Calculated properties

According to RPBE, Ge on Ir's site next to a vacancy of Ir in fcc Ir (space group Fm-3m) (in the lowest form on its migration path) (remark: the same calculation in PBEsol missed its lab check) has a relaxation volume ΔV_rel of -4.5 Å^3.
According to HSE06 on r2SCAN geometries, an O atom (bonded to 3 In; 3.44 Å from the defect) at an O vacancy holding two H (charge +2; as one H on metal and a hydroxyl; the missing O was bonded to 2 In and 1 Ga; nearest metals In at 2.1 Å, In at 2.4 Å, Ga at 2.4 Å, Ga at 3.2 Å and Zn at 3.5 Å) in a-InGaZnO (In:Ga:Zn = 3:1:2) (remark: such values missed their lab check; a learned potential made the glass) has a ¹⁷O quadrupole coupling constant (C_Q) of 5.13 MHz.
According to LAK + Boltzmann transport with a constant mean free path, cubic InIrLi2 (space group F-43m) (r2SCAN structure) (remark: not checked against measurements) has a [ρ(B) − ρ(0)]/ρ(0) (orbital, B ⊥ J, mean of three axes, Bλ = 100 T nm) of 0.55 %, a [ρ(B) − ρ(0)]/ρ(0) (orbital, B ⊥ J, mean of three axes, Bλ = 1000 T nm) of 20 %, a longitudinal orbital magnetoresistance Δρ/ρ at Bℓ = 100 T nm, averaged over three axes of 0.23 % and a longitudinal orbital magnetoresistance Δρ/ρ at Bℓ = 1000 T nm, averaged over three axes of 5.3 %.
At the PBE0-D3(BJ)//ωB97X-D3(BJ) level, the gas-phase DEA pathway of In(SiCl3)Cl2 with InCl2⁻ as the ionic fragment and SiCl3 as the neutral fragment (remark: not checked against measurements) shows a thermodynamic threshold energy at 0 K of -0.79 eV.
According to DD-PBE0, interstitial O2 in an amorphous In–Ga–Zn oxide with atomic ratio In:Ga:Zn = 2:3:1 (at a site beside a void where it rests at charge 0 as a triplet O2 molecule, with O bonded to In at 2.53 Å, and O bonded to no metal) (remark: a learned potential made the glass; not checked against measurements, and a related check on crystals missed; one site in one model) has an effective correlation energy U_eff of 0.35 eV.
According to HSE06 ΔSCF on r2SCAN geometries, an In atom (neighbours O at 2.04, 2.10, 2.23, 2.29, 2.33 and 2.63 Å; nearest metal Ga at 2.92 Å; 3.8 Å from the defect) at an O vacancy (charge +2; the missing O was bonded to 1 In, 1 Ga and 1 Zn; nearest metals Ga at 1.7 Å, Zn at 2.4 Å, In at 2.9 Å, Zn at 3.1 Å and In at 3.6 Å) in InGaZnO4 (amorphous, quench rate = 270 K/ps) (remark: not checked against measurements; a learned potential made the glass; the structure isn't a minimum in HSE06; without the cell's charged background, about 0.2 eV higher per unit of positive charge) has an In 3d core-level binding energy shift relative to the In average in the defect-free film of 0.36 eV.
According to RPBE//r2SCAN+rVV10, HfCl4 adsorbed on (110) face of molybdenum with a half monolayer of atomic oxygen adsorbed in threefold hollow positions (2×1 periodicity) (1.12 nm² cell) (remark: not checked against measurements) has a molecular adsorption energy (negative if bound) of -0.36 eV.
According to rev-vdW-DF2//r2SCAN+rVV10, the reaction PH2* → PH* + H* (decomposition of an adsorbed fragment; the group's H moves to a surface Ge atom that is two bonds from its site, and its P atom bonds to a surface Ge atom that is two bonds from its site) at the two atoms of one dimer (Ge-PH2 and Ge-H) on otherwise clean Ge(001)-2×1 under −1.5% in-plane strain (2.48 nm² cell) (remark: not checked against measurements) has an E_rxn to the product, at the best site located of 0.05 eV.
According to HSE06-D3(BJ)//r2SCAN+rVV10, the reaction WF6 → WF5* + F* (opening one of the surface's Si-O bonds) on amorphous SiO2 with 4.1 OH per nm² (1.45 nm² cell) (remark: not checked against measurements; one patch of a glass that a learned potential made; the slab has a lower form) has an E(adsorbed products) − E(separated reactants) of -1.06 eV.
According to rev-vdW-DF2, Ni(NO)(a) → Ni(a) + NO(a) on the NiAl(110) surface terminated by both Al and Ni (remark: this method missed its lab check; an earlier saddle may be higher) has an energy barrier for the surface reaction from the adsorbed initial state of 0.73 eV.
At the B2GP-PLYP-D3(BJ)//ωB97X-D3(BJ) level, the gas-phase dissociative ionization e⁻ + ZrCp(OH)2 → ZrCp(OH) + OH⁺ + 2 e⁻ (remark: not checked against measurements) shows a thermodynamic threshold energy at 0 K of 18.41 eV.
At the r2SCAN-D4//ωB97X-D3(BJ) level, the gas-phase dissociative electron attachment e⁻ + SiCl3(Me-amd) → SiCl3⁻ + Me-amd (Me-amd: N,N'-dimethylacetamidinato) (remark: not checked against measurements) shows a thermodynamic threshold energy at 0 K of 1.29 eV.
According to ωB97X-D3(BJ), the addition reaction MoO2I2 + N2H4 → MoO(NH2NH)(OH)I2 in the gas phase has a hydrogen–nitrogen distance across the broken bond in the product of 4.10 Å, a MBO of the broken H–N bond in the product of 0.00, a Mo–N internuclear separation for the product's new bond of 1.96 Å, a Mayer's bond order for the new molybdenum-nitrogen bond in the reaction product of 1.52, a H–O internuclear separation for the product's new bond of 0.96 Å and a Mayer's bond order for the new hydrogen-oxygen bond in the reaction product of 0.94.
According to transition-state theory on optB88-vdW//r2SCAN+rVV10, the reaction RuO4 → RuO3* + O* at a full inhibitor layer of hexanethiol (bound by HexSH → C6H13S* + ½ H2; 5.7 per nm²), less one molecule per cell, on bare ruthenium(0001) (1.57 nm² cell, gas at 10 Pa) (remark: not checked against measurements; an unconfirmed saddle; its electronic state is in doubt; the product can fall back, so it assumes a further step that takes 1 s; with estimated vibrations) has a lg(r_net / s⁻¹) per site, competing pathways excluded, T = 150 °C of 2.8, a lg(r_net / s⁻¹) per site, competing pathways excluded, T = 250 °C of 2.3 and a lg(r_net / s⁻¹) per site, competing pathways excluded, T = 350 °C of 2.1.
According to r2SCAN+rVV10 with HSE06 band edges, carbon in an interstitial position in tellurantimony (Sb2Te3) (with the pure elements as reservoirs) (remark: an unsure finite-size correction; a lower state may be missing; not checked against measurements) has an E_form (EF at midgap) of 3.36 eV and a ground-state defect charge for EF − EV = Eg/2 of -2 e.
According to r2SCAN+rVV10, tetrakis(dimethylamido)hafnium adsorbed on a full inhibitor layer of (dimethylamino)trimethylsilane (bound by SiMe3(NMe2) + H* → SiC3H9* + C2H7N; 3.9 per nm²) on amorphous Ta2O5 with 4.7 OH/nm² (1.27 nm² cell) (remark: one patch of a glass that a learned potential made; the slab has a lower form) has a closest-contact distance r_min from adsorbate H to inhibitor H of 2.29 Å, an elevation of the precursor's Hf above the highest non-hydrogen atom of the undisturbed layer of 2.2 Å and a Q_Bader(adsorbate) of 0.01 e.
At the rev-vdW-DF2 level, the reaction Ta(cyclo[CCHCHCHCH])(Cp)* → Ta(Cp)* + cyclo[CCHCHCHCH]* on Si-terminated TaSi2(10-12) (remark: this method puts whole depositions too far uphill) shows an energy change of the surface reaction, each species adsorbed on its own of -0.44 eV.
At the a mean-field microkinetic model on r2SCAN+rVV10//rev-vdW-DF2 (worse than guessing on published processes) level, thermal ALD of WSi2 on Si-terminated tetragonal WSi2(112) using WF6, SiCl4 and H2 in sequence (doses: 10 Pa for 2 s then 100 Pa for 10 s then 100 Pa for 10 s, with 5 s purges) (remark: this model missed its lab check; some by-products' volatility is assumed; saturation is unsure, as dense layers rebuild the surface; no growth of WSi2; that may be false, as this functional puts deposition too far uphill; not yet steady) shows a net growth per cycle (GPC) of Si at 200 °C of -0.025 atoms/nm² and a net growth per cycle (GPC) of W at 200 °C of 0.016 atoms/nm².
At the optB88-vdW//PBE0-D3(BJ) level, the gas-phase reaction CH3CH2NHCH3 → CH3CH2NH + CH3 (remark: not checked against measurements) shows a ΔH_rxn at 298 K of 326.4 kJ/mol.
At the LAK + Boltzmann transport with a constant mean free path level, Ti3O (space group P-31c) (r2SCAN structure) (remark: the same calculation in r2SCAN missed its lab check; the mean Hall coefficient's sign depends on the scattering that is assumed; so anisotropic that a polycrystal's value can lie far from the mean) shows an ordinary RH at 295 K (H ∥ a, low-field limit, negative if electron-like) of -2.47 ×10⁻¹⁰ m³/C, a low-field ordinary Hall coefficient RH at 295 K for B ∥ c of 6.96 ×10⁻¹⁰ m³/C and a direction-averaged ordinary low-field Hall coefficient RH at 295 K (negative for electrons) of 0.673 ×10⁻¹⁰ m³/C.
According to CCSD(T)//ωB97X-D3(BJ), dissociative electron capture by gaseous ZrOBr2 to give ZrBr2 + O⁻ (remark: not checked against measurements) has a thermodynamic threshold energy at 0 K of 6.33 eV.
According to r2SCAN+rVV10//rev-vdW-DF2, NH* on Al/Co-terminated CoAl(110) (0.91 nm² cell) (remark: not checked against measurements; the surface itself rearranges; the slab's lower magnetic state isn't used) has an average formation energy per adsorbate at a coverage of 13.2 nm⁻², relative to gas-phase NH3 and H2 of -0.18 eV.
According to HSE06 on r2SCAN+rVV10 geometries, antipolar orthorhombic (Pbca) HfO2 with Ce on 6.25% of the cation sites (clamped to the polar phase's (111) plane at -2% biaxial strain, in its own lowest orientation, one quasi-random Hf30Ce2O64 cell) (remark: not checked against measurements) has a film energy relative to the polar orthorhombic phase (Pca2_1) film of -11.4 meV per formula unit.
At the HSE06 level, a vacancy of Si in diamond cubic Si (space group Fd-3m) (net spin 0 μB at charge 0 and 1 μB at charge -1) (remark: the spin is unsure) shows a mass-weighted structural difference ΔQ = (Σ mi ΔR_i²)^½ between charge states 0 and -1 of 2.88 amu^½ Å and a largest atom displacement on changing charge state, 0/-1 of 0.23 Å.
According to rev-vdW-DF2, an ordered monolayer of the phosphonic acid C10H6F17O3P (R-PO(OH)2 → RPO3H* + ½ H2, R = 1H,1H,2H,2H-perfluorodecyl) on adsorbate-free TiN(100) (3.2 molecules per nm², 2 per cell) has a gauche defect count of the molecular tails of 0 per cell, an avg. no. of bonds to substrate of 2 per molecule and an average O(molecule)–Ti(surface) bond distance of 2.09 Å.
At the G₀W₀@r2SCAN level, amorphous indium-gallium oxide with a cation ratio of In:Ga = 1:5 (remark: a learned potential made the glass; larger cells give narrower gaps) shows a calculated band gap with tail states of 3.72 eV.
At the r2SCAN+rVV10 level, tetragonal (P42/nmc) ZrO2 with In on 12.5% of the cation sites and Nb on 12.5% of the cation sites (stress-free, one quasi-random Zr24In4Nb4O64 cell) shows an average AIM (Bader) charge of In of 2.03 e, an average AIM (Bader) charge of Zr of 2.70 e, an average AIM (Bader) charge of Nb of 2.85 e and an average AIM (Bader) charge of O of -1.32 e.
At the DLPNO-CCSD(T)/CBS//B3LYP-D4 plus ωB97M-V/SMD solvation level, the aqueous oxidation of the In-P bond of In(OH)2(H2O)-PH2 (a cluster model of InP) by H2O2 (3 further explicit waters, etchant at 1 mol/L, multistep oxidation) (remark: this method missed its lab check; in ωB97M-V/SMD it lies below a neighboring minimum, so is no barrier from that side; includes the metal's uptake of water; the metal may hold too few waters) shows a relative Gibbs energy of TS2 (2 H transfers, 25 °C, separated reactants = 0) of -292.6 kJ/mol.
At the HSE06 level, a gallium substitutional on zinc in zinc-blende TeZn (remark: this method missed its lab check) shows a highest stable charge q of 1 e and a lowest stable net charge of -1 e.
According to binary-encounter-Bethe (BEB) theory on Hartree-Fock orbitals with an ωB97M-V threshold, gaseous SiCl3(OH) (name: trichloro(hydroxy)silane) (remark: not checked against measurements) has a maximum total ionisation cross section by electron impact of 12.6 Å² and a peak position of the electron-impact ionization cross section of 76 eV.
At the r²SCAN level, a Zn atom (bonded to 4 O; 3.23 Å from the defect) at interstitial H (charge +1; as a hydroxyl; nearest metals Zn at 2.3 Å, Zn at 2.4 Å, Ga at 2.5 Å, Zn at 2.5 Å and Zn at 2.6 Å) in amorphous GaZnO_x (Ga/Zn = 1/2) (remark: not checked against measurements; a learned potential made the glass; without the cell's charged background, about 0.2 eV higher per unit of positive charge; with the core hole its sign may differ) shows an initial-state contribution to the Zn 1s binding energy shift from the average over Zn atoms in the defect-free film of -0.44 eV and an initial-state Zn 1s core-level binding energy shift relative to the same atom in the defect-free structure of -0.04 eV.
According to HSE06-D3(BJ)//r2SCAN+rVV10 with a ωB97M-V cluster correction, the etch step (*N)2(*NH)Si(OH) + HF(g) → (*N)(*NH)SiF(OH) + *NH (HF breaking the Si-N back bond (to *N), with a neighbouring group of the surface as the proton's relay) on β-Si3N4(0001) with 6.0 OH and 6.0 NH per nm² (1.50 nm² cell) (remark: not checked against measurements; the surface is metastable, as it has a lower form) has an adsorption energy E_ads before reaction (negative = exothermic) of -0.50 eV and an energy of the product state with respect to the non-interacting reactants of 0.15 eV.